Computed values

MN15-L predicts that GeO₆Y₂Zn [R3, #146] has a calculated bandgap of 4.4 eV.